1. Ca3Mg7Ag2 (space group R-3m): r2SCAN meta-GGA unscreened free-electron (Drude) plasma energy 4.78 eV, lowest principal unscreened plasma frequency 4.52 eV, lowest plasmon energy 9.30 eV, plasmonic figure of merit −ε′/ε″ at 633 nm 2.5, α$_s$ (opaque sample) 19 %, VLT (10 nm film) 47 %
2. A15 SnTa$_3$: r2SCAN meta-GGA unscreened free-electron (Drude) plasma energy 3.89 eV, lowest plasmon energy 19.63 eV, α$_s$ (opaque sample) 44 %, VLT (10 nm film) 18 %, mean ε2 over 800–2500 nm (interband only, no Drude term) 32
3. Y3CuAu2Cd2In (space group Amm2): r2SCAN meta-GGA unscreened free-electron (Drude) plasma energy 3.97 eV, lowest principal unscreened plasma frequency 2.99 eV, lowest plasmon energy 11.66 eV, plasmonic figure of merit −ε′/ε″ at 633 nm 0.27, α$_s$ (opaque sample) 40 %, VLT (10 nm film) 28 %
4. rhombohedral Al$_3$La$_2$Rh (space group No. 166): r2SCAN meta-GGA unscreened free-electron (Drude) plasma energy 3.52 eV, lowest principal unscreened plasma frequency 3.32 eV, lowest plasmon energy 13.32 eV, plasmonic figure of merit −ε′/ε″ at 633 nm 0.24, α$_s$ (opaque sample) 37 %, VLT (10 nm film) 20 %